First-principles data

## HfTiN2 (space group Pmmn), on the lattice of HfZrN2
DFT (r2SCAN) results
density of states N(E) averaged over approximately E_F ± 0.2 eV: 0.390 states/eV per atom

## NiDySb (space group P42/mmc, No. 131)
DFT (r2SCAN) results
remark: doubtful: it includes the strain energy of another functional's geometry
relative energy E_rel (reference: F-43m ordering): 330.1 meV per atom

## IrFe2 (space group Cmcm, No. 63)
MACE-MPA-0 (machine-learned potential) results
remark: not the ground state
ΔE_f: 0.02 eV per atom

## GaNaPH (space group P63mc, No. 186)
DFT (r2SCAN) results
ΔE_f: -0.47 eV per atom

## alpha-AgSbS2 (space group C2/c), +1.2% biaxial strain in the (100) plane
HSE06@PBE results
calculated band-gap energy: 2.17 eV
observed: unstrained AgSbS2 (miargyrite, C2/c): band gap 1.7 eV

## Pd3Cr (space group I4/mmm, No. 139), at 7.5 GPa
PET-OMat-S (machine-learned potential) results
mean atomic volume: 14.1 Å³/atom

## Bi3O4Cl (space group P4/mmm, No. 123), on the lattice of Bi3O4Br
DFT (PBEsol) results
bulk modulus K: 57 GPa

## NiFe7 (space group Pmmm, No. 47)
DFT (r2SCAN) results
mean atomic volume: 11.6 Å³/atom